Formula  Symmetry  System  Functional  Remark  Result
Ti3Te2Se  C2/m  -  r2SCAN+D3(BJ)  -  density of states within about 0.4 eV of the Fermi level 0.694 states/eV per atom; energy of mixing from TiTe and TiSe in the P4/nmm structure 10.62 meV/atom
Ni14VGe  P4/mmm, No. 123  -  BLYP  -  density of states within about 0.4 eV of the Fermi level 1.385 states/eV per atom; spin polarisation near the Fermi level -33.68 %; largest spin moment on one atom 0.554 μB
V2W2S7Se  Cm, No. 8  neutral vanadium monovacancy (v_{V}) (site 1 of 2), 24-atom supercell  rVV10  doubtful: it relaxed to a cell whose proportions differ from the given one's by over 8%  density of states within about 0.4 eV of the Fermi level 0.273 states/eV per atom; spin polarisation near the Fermi level -2.43 %; net spin moment of the cell 0.851 μB; largest spin moment on one atom 0.305 μB
SrPt3P  C2/m  Al substituting for Pt (12-fold site), 1 in 18  HSE06  -  density of states within about 0.4 eV of the Fermi level 0.289 states/eV per atom
D019 GaFe3  P63/mmc, No. 194  Sc at the Ga position (Sc_{Ga}), on 1 of 6 sublattice sites  r2SCAN  -  density of states within about 0.4 eV of the Fermi level 0.623 states/eV per atom; spin polarisation near the Fermi level -42.39 %; net spin moment of the cell 45.21 μB; largest spin moment on one atom 2.696 μB
WTa2CN2  P1, No. 1  neutral W monovacancy (V_{W}), 36-atom supercell  r2SCAN  -  density of states within about 0.4 eV of the Fermi level 0.216 states/eV per atom
Ru2Pd6Cr  Immm, No. 71  -  MS-B86bl  doubtful  density of states within about 0.4 eV of the Fermi level 1.065 states/eV per atom; spin polarisation near the Fermi level 11.59 %; largest spin moment on one atom 2.888 μB
Ga3In3P2Sb4  Cm, No. 8  Si at the In position (Si_{In}) (site 3 of 3), on 1 of 9 sublattice sites  r2SCAN+SOC  -  density of states within about 0.4 eV of the Fermi level 0.122 states/eV per atom
tetragonal Fe2B  I4/mcm, No. 140  O at the B position (O_{B}), dopant: O, 12.5%  PBEsol  -  density of states within about 0.4 eV of the Fermi level 0.815 states/eV per atom; spin polarisation near the Fermi level -18.49 %; net spin moment of the cell 30.23 μB; largest spin moment on one atom 2.113 μB
Ti2WC2Si  P3m1, No. 156  Zr at the Ti position (Zr_{Ti}) (site 3 of 4), on 1 of 16 sublattice sites  HSE06  doubtful: the cells may differ in a second way, such as a distortion that only some of them made, so their differences needn't come from the stated change  density of states within about 0.4 eV of the Fermi level 0.287 states/eV per atom
Ir8La2Ca2As5P3  Imm2, No. 44  -  PBEsol  -  density of states within about 0.4 eV of the Fermi level 0.478 states/eV per atom
NiMg  P63/mmc, No. 194  -  LDA  -  density of states within about 0.4 eV of the Fermi level 0.747 states/eV per atom